DFT results

rhombohedral MoS₂ (applied [0001]–[112̄0] shear of +1.5%) was studied in GLLB-SC (remark: doubtful: the result may have an error that comes from the set-up or the analysis), where its electron effective mass equals 0.63 m_e. When MoS2 (P63/mmc) is measured, the electron mass is 0.85 m_e (approximate, electron-doped surface layer, density of order 1e13 cm-2, ARPES).